First-principles data

At the r2SCAN meta-GGA level, cubic HfZrFeRu (space group F-43m) shows a mean spins by Hirshfeld partitioning (Fe) of 1.22 μB.

According to r2SCAN meta-GGA, Au-197 Mossbauer data on monoclinic CaMg3Au (space group P21/m) has a quadrupole splitting (QS) at the Au site of -2.08 mm/s, an electric field gradient Vzz at Au of -18.9 ×10²¹ V/m² and an EFG asymmetry parameter η at the Au site of 0.45.

According to HSE06 hybrid DFT, cubic CaGaF6 (space group Fm-3m) has a size of the largest magnetic moment inside any fluorine atomic sphere of 0.17 μ_B.

According to r2SCAN with HSE06 band edges, a N-on-O substitution in cubic barium zirconate (growth conditions most conducive to defect formation) has a formation energy (charge +2, Fermi level at VBM) of -1.09 eV.